MoFrBr6 (#15)
functional: HSE
max abs(m) in Mo atomic spheres: 0.81 μ_B

Ni2CoSe4 (P-1)
functional: HSE
max abs(m) in Ni atomic spheres: 1.19 μ_B
max abs(m) in Co atomic spheres: 0.42 μ_B
max abs(m) in Se atomic spheres: 0.11 μ_B

CuSb(PO4)2 (P21/m)
functional: HSE
max abs(m) in Cu atomic spheres: 0.78 μ_B
max abs(m) in Sb atomic spheres: 0.14 μ_B
max abs(m) in O atomic spheres: 0.10 μ_B

Sr2ZnSbO6 (P21/c)
functional: HSE
max abs(m) in O atomic spheres: 0.20 μ_B

Ti3PO2 (#164)
functional: HSE
max abs(m) in Ti atomic spheres: 1.05 μ_B

AgS2O6F2 (#14)
functional: HSE
max abs(m) in Ag atomic spheres: 0.58 μ_B

Cu3LaO4 (#223)
functional: HSE
max abs(m) in Cu atomic spheres: 0.52 μ_B
max abs(m) in O atomic spheres: 0.18 μ_B

BiBa3O6 (#14)
functional: HSE
max abs(m) in O atomic spheres: 0.26 μ_B

CrMnNaCl6 (#163)
functional: HSE
max abs(m) in Mn atomic spheres: 4.51 μ_B
max abs(m) in Cr atomic spheres: 2.78 μ_B

MgMn2F6 (P42/mnm)
functional: HSE
max abs(m) in Mn atomic spheres: 4.27 μ_B

CoNi2Na2O6 (#12)
functional: HSE
max abs(m) in Co atomic spheres: 0.94 μ_B
max abs(m) in Ni atomic spheres: 0.91 μ_B
max abs(m) in O atomic spheres: 0.12 μ_B

VTiPb2O6 (#107)
functional: HSE
max abs(m) in V atomic spheres: 0.71 μ_B

Cr4Ba3Na2F20 (#14)
functional: HSE
max abs(m) in Cr atomic spheres: 2.41 μ_B

MoCs2Br4Cl2 (#12)
functional: HSE
max abs(m) in Mo atomic spheres: 1.40 μ_B

CuSb6O16S2 (#2)
functional: HSE
max abs(m) in Cu atomic spheres: 0.75 μ_B

Rb2MoCl2F4 (C2/m)
functional: HSE
max abs(m) in Mo atomic spheres: 1.06 μ_B

Cd2RbCs3F9 (#164)
functional: HSE
max abs(m) in Cd atomic spheres: 0.11 μ_B
max abs(m) in F atomic spheres: 0.10 μ_B

MnMgAg2O4 (#10)
functional: HSE
max abs(m) in Mn atomic spheres: 2.70 μ_B

Na3Hg2RhO6 (C2/m)
functional: HSE
max abs(m) in Rh atomic spheres: 0.99 μ_B
max abs(m) in O atomic spheres: 0.12 μ_B

UCd2F8 (#121)
functional: HSE
max abs(m) in U atomic spheres: 1.66 μ_B

ScNi2BiO6 (#146)
functional: HSE
max abs(m) in Ni atomic spheres: 1.70 μ_B

TaMgSrBaO6 (#216)
functional: HSE
max abs(m) in O atomic spheres: 0.18 μ_B

La2CuTiS5 (Cmc21)
functional: HSE
max abs(m) in Ti atomic spheres: 0.74 μ_B

Ce9Ni26P12 (P-6m2)
functional: HSE
max abs(m) in Ce atomic spheres: 1.03 μ_B
max abs(m) in Ni atomic spheres: 0.79 μ_B